Cl atom adsorbed on Ru–Si-terminated CsCl-structured RuSi(110) bearing 12.3 F/nm², A = 0.97 nm² by rev-vdW-DF2 (remark: the surface itself rearranges; the layer rearranges into a lower form than its reference; the layer has a lower arrangement that the search missed; may include a further rebuilding of the surface) => d_min(Cl–Si), adsorbate Cl to surface Si 2.33 Å, d_min(Cl–Ru), adsorbate Cl to surface Ru 2.54 Å